At the r2SCAN level, CuMnTe2 in P-4m2 shows an enthalpy of formation of -0.30 eV atom⁻¹.
At the r2SCAN level, a (100)-oriented surface of Zr5TiC6 in C2/m (6.9 Å thick film) shows a theoretical energy band gap of 0.00 eV.